Formula; Symmetry; Functional; Result
La10Os2I15; P-1, no. 2; r2SCAN+rVV10; "mean Bader charge on lanthanum atoms 1.54 e; mean Bader charge on osmium atoms -2.46 e; mean Bader charge on iodine atoms -0.70 e"
CsCuPdF5; Imma; r2SCAN+U; "mean Bader charge on cesium atoms 0.94 e; mean Bader charge on copper atoms 1.48 e; mean Bader charge on palladium atoms 1.09 e; mean Bader charge on fluorine atoms -0.70 e"
Na3Ca2PaO6; C2/m; r²SCAN; "mean Bader charge on sodium atoms 0.87 e; mean Bader charge on calcium atoms 1.54 e; mean Bader charge on protactinium atoms 2.81 e; mean Bader charge on oxygen atoms -1.41 e"
La2Ge3; Immm, no. 71; r²SCAN; "mean Bader charge on lanthanum atoms 1.42 e; mean Bader charge on germanium atoms -0.95 e"